Calculated properties

| Crystal | Symmetry | Case | Theory | Remark | Result |
|---|---|---|---|---|---|
| Sn2Si3Ge | #4 | - | PBEsol | doubtful: the cell and its end members may not have kept one structure | excess enthalpy over a mechanical mixture of P21 SiGe and P21 SnSi 0.954 meV/atom |
| Ti2Ru3Ni2Al3(110) surface | #12 | 8.0 Å film | r2SCAN | - | surface energy per unit area 2.44 J m-2 |
| Ge9Si5 | #8 | aluminum incorporated on the germanium sublattice (site 2 of 9), 1 in 27 | PET-MAD-S 1.6 (machine-learned potential) | - | ΔE_sub 0.11 eV |
| CaCo4In6(001) surface | #121 | 4.8 Å film | HSE06 | - | net magnetization 0.58 μB per atom |
| LaIrPtGa2 | #67 | tin incorporated on the gallium sublattice (5-fold site), 1 in 12 | PBEsol | - | N(E) within ~0.4 eV of E_F 0.545 states/eV per atom |
| Ti6AlAs2 | #189 | - | r2SCAN | - | N(E) within ~0.4 eV of E_F 0.539 states/eV per atom |
| Sr2Rh5Zn5 | #47 | - | BEEF-vdW | - | N(E) within ~0.4 eV of E_F 0.617 states/eV per atom |
| AlBiSe | #11 | - | HSE06+D3 | - | calculated band-gap energy 1.05 eV |
| Hf4TaSe10 | P-1 | Ti substituting for Hf (site 1 of 2), 1 in 8 | HSE06+D3(BJ) | doubtful: it includes the strain energy of another functional's geometry | ΔE_sub 0.83 eV |
| Y2NiZnO6 | R-3 | (11-20) surface, 10.9 Å film | PBEsol | - | surface energy per unit area 1.22 J m-2 |
| ordered Pt2Ge0.5Si0.5 | #123 | tin incorporated on the germanium sublattice, 1 in 4 | LDA | - | N(E) within ~0.4 eV of E_F 0.280 states/eV per atom |
| Al7P5As2 | #160 | neutral arsenic monovacancy (site 1 of 2), 56-atom cell | MS0 | - | maximum local spin moment 0.069 μ_B |
| Fe8Si(101) surface | #139 | 12.5 Å film | r2SCAN | doubtful: this method may have relaxed the cell to another structure than the given one | vacuum work function 4.04 eV |
| ordered Cs2PbCl2I1.5Br0.5 | #38 | - | r2SCAN | - | ΔE_f -1.76 eV atom⁻¹ |
| TaNiP(010) surface | #62 | 7.1 Å film | PBEsol | - | vacuum work function 4.58 eV |
| BeH2 | I-42d | (110) surface, 11.1 Å film | PBEsol+D3 | - | surface energy per unit area 1.20 J m-2 |
| TiCoSi | #189 | indium incorporated on the titanium sublattice, 1 in 9 | HSE06 | - | ΔE_sub 3.16 eV |
| HfIrCoAl(110) surface | #216 | 6.5 Å film | r2SCAN | - | net magnetization 0.24 μB per atom |
| Y3Zn2Al3 | Cmcm | - | r²SCAN+D3(BJ)-ATM | - | N(E) within ~0.4 eV of E_F 0.625 states/eV per atom |
| ordered Sn0.5Ge0.5Se0.25S0.25Te0.5 | #6 | - | HSE06 | doubtful: it includes the strain energy of another functional's geometry | excess enthalpy over a mechanical mixture of Pm SnGeSTe and Pm SnGeSeTe 4.913 meV/atom |
| BaAs2P | #12 | - | PET-OMat-S (machine-learned potential) | - | average volume per atom 27.7 Å3/atom |
| In5GaP4Sb2 | Pm | - | r2SCAN | - | cell length a 7.426 Å; b 4.275 Å; unit-cell parameter c 10.48 Å |
| Zr3TiS8 | R-3m | sheet, 1 layer | HSE06+D3 | - | calculated E_g (direct) 1.524 eV |
| 8H-ZnS | #186 | ruthenium incorporated on the zinc sublattice (site 2 of 4), 1 in 24 | r²SCAN+D3(BJ)-ATM | - | net spin magnetic moment per cell 2 μ_B; maximum local spin moment 1.296 μ_B |
| B-V2O5 | C2/c | C substituting for O (site 1 of 3), 5% C | r2SCAN | - | net spin magnetic moment per cell 2 μ_B; maximum local spin moment 0.857 μ_B |
| MgAu8Al2 | #12 | - | SCAN+rVV10 | doubtful: it includes the strain energy of another functional's geometry | ΔE_f -0.44 eV atom⁻¹ |
| Ga2Al4N3As3 | #156 | silicon incorporated on the aluminum sublattice (next to 4 As), 1 in 12 | PBEsol | - | N(E) within ~0.4 eV of E_F 0.150 states/eV per atom |
| ScAuZnAl | - | (110) film, about 9 Å thick, with Hg for the outermost Zn | HISS+SOC | - | N(E) within ~0.2 eV of E_F 0.292 states/eV per atom |
| Pd8CuIn2 | - | (100)-cut slab, about 13 Å thick (on the ordered crystal's own axes) | HSE03 | doubtful: this k-mesh is coarse for a metal | vacuum work function 4.29 eV |
| AgTlI2(100) surface | #140 | 12.3 Å film | sX-LDA | - | calculated E_g (direct) 2.077 eV |
| Sr2Au | I4/mcm | neutral N interstitial, 24-atom cell, Au-rich | r²SCAN+D4 | - | E_form -1.50 eV |
| NbMnCoGa(110) surface | #216 | 4.2 Å film | r2SCAN | - | N(E) within ~0.2 eV of E_F 0.577 states/eV per atom; spin polarization near E_F 12.30 %; maximum local spin moment 3.334 μ_B |